RPBE//rev-vdW-DF2 predicts that H2* dissociation into 2 H* on the N/Ti-terminated TiN(100) surface has an energy barrier for the surface reaction from the adsorbed initial state of 0.94 eV and an Ea,app (from the gas-phase reactant) of 1.01 eV.

DFT-r2SCAN gives the Al_Mo + C_i defect complex in Mo [Im-3m] (supercell of 108 sites, pair distance 2.22 Å, 4 shared host neighbours, C with 5 neighbouring Mo) (remark: not checked against measurements; the interaction reaches far, so further shells and periodic images may matter) a binding energy (positive for attraction) of -0.287 eV.

DFT-r2SCAN gives Si substituting for W at the coincidence interface of tetragonal WSi2(110) with Si-terminated 3C-SiC(111) (Γ = 1/0.71 nm⁻² (antisite atoms), 4:9 surface-cell registry, azimuthal rotation 0.2°, SiC strained -1.7% and -2.5%) (remark: this method missed its lab check; an idealized interface, with no sites tried inside the SiC) a negative of the Rice–Wang embrittling potency for an antisite atom on the WSi2 fracture surface of -1.62 eV and an areal change in work of separation, antisite atom on the WSi2 fracture surface of -0.37 J m-2.

optB88-vdW//rev-vdW-DF2 predicts that the elementary step HCHO* → HCO* + H* at the Al/Co-terminated (110) surface of CoAl (remark: the same calculation in rev-vdW-DF2 missed its lab check) has an energy barrier for the surface reaction from the adsorbed initial state of 0.09 eV and an Ea,app (from the gas-phase reactant) of -1.55 eV.

DFT-r2SCAN predicts that Cu at the Mo(110)/TiN(111) coincidence interface with Ti-terminated TiN (one solute atom per 0.98 nm², with TiN strained 0.2% and -2.7% to fit a 14:13 surface-cell match at 0.8° rotation) (remark: this method missed its lab check; an idealized interface, with no sites tried inside the TiN) has a solute-induced change in the work of separation per solute atom in the Rice-Wang model, solute on the Mo side after fracture (negative = embrittling) of -0.51 eV and a change in the Griffith work of interfacial separation due to the solute (solute on the Mo fracture surface) of -0.08 J m-2.

PBEsol ΔSCF on r²SCAN+rVV10 geometries gives a Se atom (in C6H17HfN2Se; bonded to H and Hf; accepting an H bond from O) of the adsorbed product of the step O-Hf(NEtMe)3* + H2Se → O-Hf(NEtMe)2(SeH)* + HNEtMe (earlier: Hf(NEtMe)4 binds at O-H and loses NEtMe as HNEtMe) on α-cristobalite SiO2(101) surface with 4.9 single silanol groups per nm² (adsorbed at a surface density of 0.61 × 10¹⁴ per cm²) (remark: its lab check passed, but had no case like this; its calibration, in a metal, may not carry over; the product may have lower forms) an EB(Se 3d5/2) (adsorbate-free surface E_vac = 0, calibrated to one experimental line) of 59.72 eV.

DD-r²SCAN predicts that Re on the Zr site (Re_{Zr}) in monoclinic O2Zr [P2_1/c] (M_tot = 1 μ_B at q = -4, M_tot = 0 μ_B at q = -5) (remark: one charge is never the lowest (negative U)) has a ΔQ in the one-dimensional configuration coordinate diagram (-4/-5) of 1.90 amu^½ Å and a maximum displacement of any atom between the q = -4 and q = -5 geometries of 0.12 Å.

LAK ΔSCF on r²SCAN geometries predicts that the metal atom (of those within 4 Å) whose 1s level changes most at interstitial H (charge +1) in a-In–Ga–Zn–O with cation ratio In:Ga:Zn = 10:1:1 (remark: not checked against measurements; a learned potential made the glass; some sites aren't minima in HSE06; some sites include a lasting rearrangement of the glass) has an In 3d XPS BE shift variability between sites where the probed atom is In (1 SD, n = 10) of 0.27 eV.

BEEF-vdW on rescaled rev-vdW-DF2 geometries gives a single Sc-for-Al substitution 2.5 Å deep in the Al/Sc-terminated Al3Sc(111) slab (remark: the same calculation in rev-vdW-DF2 missed its lab check on pure metals) a formation energy of substitutional Sc on the Al site (referenced to the elemental solids) of 0.68 eV and a segregation energy relative to the equivalent site 4.9 Å below the surface (negative if this site is favored) of -0.10 eV.

DFT-PBEsol gives Tb-substituted polar orthorhombic HfO2 with Tb on 12.5% of cation sites and 3.12% of the O sites vacant to compensate it (zero external stress, one Hf28Tb4O62 SQS supercell, one domain, index 1 for the long axis and 3 for the polar axis, pointing along P relative to fluorite) (remark: not checked against measurements) a second-order elastic constant C11 of 324 GPa, a second-order elastic constant C22 of 367 GPa, a second-order elastic constant C33 of 370 GPa, a second-order elastic constant C23 of 130 GPa, a second-order elastic constant C13 of 113 GPa and a second-order elastic constant C12 of 143 GPa.

RPBE//rev-vdW-DF2 predicts that the reaction Co(CH3N(CH2)CH2CH2N(CH3)CH3)* → Co* + CH3N(CH2)CH2CH2N(CH3)CH3* on Si-terminated CoSi2(111) (remark: this method puts whole depositions too far uphill) has a reaction energy at infinite separation of the adsorbed species of 0.44 eV.

r²SCAN+rVV10 gives rutile TiO2 with 2 Ga for Ti and 1 O vacancy in 8 formula units (lowest arrangement found, (101) film clamped to the lattice of SnO2, space group P1) (remark: not checked against measurements; for one orientation of the dopants) an average Ga bond length of 1.941 Å, a minimum bond length around Ga of 1.867 Å, an effective coordination number (ECN) of gallium of 4.8, a maximum Ga displacement from the ideal position of 0.42 Å, an average Ti bond length of 1.942 Å and a minimum bond length around Ti of 1.745 Å.

DFT-HSE06 predicts that low-density amorphous InGaZnO4 (mass density 5.24 g/cm³) containing an Cl_i defect (electron chemical potential at the CBM, ½Cl2 as the reservoir) (remark: a learned potential made the glass; not checked against measurements) has a formation energy spread (1σ) over sites at charge -1 of 0.29 eV.

rev-vdW-DF2 gives SiHN(C(CH3)(NCH(CH3)2))(CH(CH3)2) adsorbed on Ni/Si-terminated NiSi(010) (axes b < a < c) a net atoms-in-molecules (AIM) charge of the adsorbate of -0.90 e, a ΔΦ_ads at an area of 1.73 nm² per adsorbate of -0.83 eV and a highest-frequency harmonic mode of the adsorbate of 3031 1/cm.

DFT-PBEsol predicts that cobalt replacing ruthenium at a Σ5 (310)[001] symmetrical tilt boundary in CsCl-structured RuAl (1.18 solute atoms/nm²) has a magnetic moment of the Co solute of 1.39 μ_B.

DFT-PBEsol predicts that polar orthorhombic (Pca21) ZrO2 with Te on 3.12% of the cation sites (stress-free, one quasi-random Zr31TeO64 cell, uniform polarization reversal with oxygen crossing the cation planes, through Pbcm) (remark: the same calculation in r2SCAN+rVV10 missed its lab check; real films switch at far lower fields) has a theoretical intrinsic coercivity from the steepest slope of the polarization-reversal path, forward of 15.0 MV/cm and an intrinsic coercive field from max. dE/dP along the path, backward switching of 14.9 MV/cm.

HSE06 ΔSCF predicts that a Si atom (bonded to 4 Si at 2.31 to 2.41 Å; 0.9 Å into the Si from the interface) in a stack of nitrided SiO2 on Si(110) (remark: atoms' shifts narrowly missed their lab check; one small model of the interface; the frozen core made Si's shifts 12% too large in test molecules) has a Si 2p BE shift (reference: mean Si⁰ peak position inside the Si layer) of -0.18 eV.

r²SCAN with HSE06 band edges + a polaron self-interaction correction gives Y on the Si site (Y_{Si}) in N2OSi2 [Cmc2_1] (remark: less sure for a partly filled d or f shell; the host's gap may be too narrow; the carriers probably lie mostly on the host's atoms; this method missed its lab check) a (0/−1) CTL above the VBM of 1.63 eV and a (0/−1) CTL below the CBM of 4.98 eV.

rev-vdW-DF2 predicts that Ti(C6H6)2 on the silicon-terminated (021) surface of C49-phase TiSi2 (lattice parameters a < c < b) has a length of the longest Ti-C bond within the adsorbed species of 2.33 Å and a maximum C-C bond length within the adsorbate of 1.43 Å.

optB88-vdW//rev-vdW-DF2 gives the reaction CH4* → CH3* + H* on Ru(0001) (remark: not checked against measurements) a reaction energy at infinite separation of the adsorbed species of -0.31 eV.

transition-state theory on ωB97M(2)//PBE0-D3(BJ) predicts that the gas-phase reaction Al(NMe2)3 + H2O → Al(NMe2)2(OH) + HNMe2 (remark: not checked against measurements; the reactants first form a complex; the barrier from the reactants' complex may be much higher) has a log10 of the pseudo-first-order rate constant in s⁻¹ at 100 Pa of co-reactant and 300 °C of 6.6 and a log10 of the pseudo-first-order rate constant in s⁻¹ at 100 Pa of co-reactant and 400 °C of 6.0.

LC-ωPBE-D3(BJ)/SMD//B3LYP-D4 gives peracetic acid oxidation of the Ge-H bond of the germanium model cluster Ge(GeH3)2F-H in water (extra explicit H2O: 3, etchant: 1 mol/L, reaction type: multistep oxidation) (remark: this method missed its lab check; the change with temperature is unreliable; B3LYP-D4 and ωB97M-V disagree, so the saddle may be misplaced; ωB97M-V's barriers for Ge and SiGe are far above those from measured etch rates) a per-bond log10 TST rate (rate in s⁻¹) for 1 M etchant at T = 80 °C of -10.3.

DFT-PBEsol predicts that atomic site-swapping disorder in AlTi [P4/mmm] (long-range order parameter S = 0.75, with 1 fully ordered and 0 fully disordered) has a minimum Al–Al nearest-neighbor distance of 2.73 Å, a closest Al···Ti contact of 2.67 Å and a minimum Ti–Ti nearest-neighbor distance of 2.68 Å.

r²SCAN+rVV10 gives the reaction ZrBr3* + F* + HBr(g) → ZrBr4* + HF(g) at a top Zr atom (originally bonded to 6 F) on β-ZrF4(100) (1.54 nm² cell) (remark: not checked against measurements; a state may be metastable) a ΔE_rxn for the ligand-uptake step of 0.96 eV.